Crystal & Symmetry & Functional & Result \\
\hline
La$_2$Pd$_3$Al$_4$Si & P$\bar{4}$m2, tetragonal & r²SCAN & interband contribution to ε$_2$ at 3 eV 8.0; interband contribution to ε$_2$ at 5 eV 7.7 \\
SrPtBi & Pnma & r2SCAN+rVV10 & ρλ along the worst axis 36.9 ×10⁻¹⁶ Ω m² \\
MnNpO4 & Cmmm & r2SCAN+U & oxygen 2p occupation number per atom 4.7; mean energy of the filled oxygen 2p states measured from the Fermi level -3.76 eV \\
TbAg(C2O4)(SO4)·H2O & #12 & r2SCAN+rVV10 & mean Bader basin volume V$_{Bader}$ of Ag 19.6 Å^3; mean Bader basin volume V$_{Bader}$ of Tb 13.3 Å^3; mean Bader basin volume V$_{Bader}$ of H 1.7 Å^3; mean Bader basin volume V$_{Bader}$ of C 4.6 Å^3; mean Bader basin volume V$_{Bader}$ of S 3.5 Å^3; mean Bader basin volume V$_{Bader}$ of O 15.3 Å^3 \\